formula & space group & theory & remark & calculated E$_{g}$ [eV] \\
\hline
TbTiSi & P4/nmm & r2SCAN & 4f levels left out & 0.00 \\
AsCsGe$_{5}$La$_{12}$O$_{13}$Zn$_{6}$ & P2/m & HSE06 & - & 0.14 \\